Computed values

Task: estimate the HSE06 result for a complex of substitutional tin and substitutional aluminum in carbon [Fd3̄m] (charge 0, spin 1/2, about Cs symmetry, nucleus: C with 2 C at 1.45 Å, 1 Al at 1.76 Å and 1 Sn at 2.13 Å, with the most spin).
Answer: isotropic ¹³C hyperfine coupling a 131 MHz, axial ¹³C hyperfine coupling b (A∥ = a + 2b) 45.4 MHz, net spin on the atom (in its Voronoi cell) 0.388 electrons, net s spin on the atom (in its PAW sphere) 0.026 electrons and net p spin on the atom (in its PAW sphere) 0.250 electrons

Q: What does PBEsol on HSE06 geometries give for a complex of silicon-site titanium and silicon-site arsenic in 4H-silicon carbide (4H polytype, charge 0, spin 1/2, on the hexagonal site of Si and the quasi-cubic site of Si, about Cs symmetry, nucleus: C with 3 Si at 1.83 to 1.84 Å and 1 Ti at 2.07 Å, 2.07 Å from the atom with the most spin)?
A: The isotropic ¹³C hyperfine coupling a is -5.25 MHz, the axial ¹³C hyperfine coupling b (A∥ = a + 2b) is 1.44 MHz and the net spin on the atom (in its Voronoi cell) is 0.023 electrons.

Task: estimate the DD-PBE0 on HSE06 geometries result for a complex of oxygen-site carbon and oxygen-site carbon in HZO [Pc] (polar orthorhombic phase, Hf and Zr in alternate (001) planes, charge +1, spin 1/2, on the O site with 2 Hf and 2 Zr at a mean 2.19 Å and the O site with 2 Hf and 2 Zr at a mean 2.19 Å, about C1 symmetry, nucleus: C with 1 C at 1.30 Å, 2 Zr at 2.24 to 2.28 Å and 2 Hf at 2.43 to 2.62 Å, part of the defect and with the most spin) (remark: this charge is never the stable one).
Answer: isotropic ¹³C hyperfine coupling a 1.56 MHz, axial ¹³C hyperfine coupling b (A∥ = a + 2b) 25.3 MHz and net spin on the atom (in its Voronoi cell) 0.280 electrons